Computed values

## AlMe2(OiPr) adsorbed on Si(100)-(2×1), with one F on each dimer atom, coverage 0.85 × 10¹⁴ cm⁻², molecular state
r2SCAN+rVV10 results
remark: at best metastable, as a reacted form is lower in r2SCAN+rVV10
min. d(Al–F), adsorbate Al to surface F: 1.86 Å
min. d(O–Si), adsorbate O to surface Si: 1.76 Å
largest adsorption-induced change in Al-O bond length: 0.190 Å
largest adsorption-induced change in C-O bond length: 0.111 Å
largest-magnitude change in C-C bond length on adsorption (signed): -0.012 Å

## the reaction CHNH2* → NH2* + CH* on Mo(111)
rev-vdW-DF2 results
remark: not checked against measurements
reaction energy with each species adsorbed separately: -1.27 eV

## a-Si3N4 slab terminated by NH2 (4.3 nm⁻²) and NH (4.3 nm⁻²), reaction Ru(tmm)(CO)3 → Ru(tmm)(CO)2* + CO (Ru(tmm)(CO)3 = tricarbonyl(trimethylenemethane)ruthenium) at a full inhibitor layer of butyltrihydroxysilane (bound by Si(nBu)(OH)3 + NH2* → SiC4H11O3* + NH3; 3.4 per nm²), less one molecule per cell,, 1.16 nm² supercell, gas pressure 10 Pa
transition-state theory on HSE06-D3(BJ)//r2SCAN+rVV10 results
remark: not checked against measurements; its edge-sharing tetrahedra may be unusually reactive; one patch of a glass that a learned potential made; the reference layer relaxed to a lower form; the slab has a lower form; with estimated vibrations
log10 of the net turnover frequency in s⁻¹ at 150 °C, neglecting competing reactions: -20.0
log10 of the net turnover frequency in s⁻¹ at 250 °C, neglecting competing reactions: -16.3
log10 of the net turnover frequency in s⁻¹ at 350 °C, neglecting competing reactions: -13.7

## cation-codoped polar orthorhombic ZrO2 containing In (6.25% of cation sites) and Ta (6.25% of cation sites), zero pressure, one Zr28In2Ta2O64 SQS
PBEsol results
remark: not checked against measurements
tr(ε_∞)/3: 5.54

## MgO(111) after surface hydroxylation, with 13.1 OH/nm² in bridging positions, C atom (bonded to 3 H and Al; one of 3 alike) of intact adsorbed AlMe3, surface coverage 1.09 nm⁻²
r2SCAN ΔSCF on r2SCAN+rVV10 geometries results
remark: its lab check passed, but had no case like this
C 1s core-electron binding energy (CEBE) from the adsorbate-free substrate's vacuum level on a scale anchored to one measured line: 286.38 eV

## substrate-free HfO2 film with a thickness of 3 cation layers, cut parallel to the (001) plane of the polar Pca21 crystal, c-axis polarization, 26 Å² cell, 2 H2O added to each surface, 1 H⁺ relocated from the positively poled to the negatively poled surface
r2SCAN+rVV10 results
remark: not checked against measurements
ECN of cation layer 1 from the P+ surface: 6.8
ECN of cation layer 2 from the P+ surface: 6.7
ECN of cation layer 3 from the P+ surface: 6.8

## gaseous ZrHCl3
PBE0-D3(BJ) results
permanent electric dipole moment: 0.15 D
orbital energy of the HOMO: -9.16 eV
calculated frontier orbital energy gap: 6.48 eV
zero-point energy (ZPE): 25.2 kJ mol⁻¹
standard molar entropy S°_m(298 K): 346 J/(mol K)
strongest IR band position (harmonic): 504 cm^-1

## Cs (single atom) / free-standing pristine 1L 1H-WSe2
RPBE on r2SCAN+rVV10 geometries results
remark: not checked against measurements
penetration barrier through the sheet from the landing site: 11.78 eV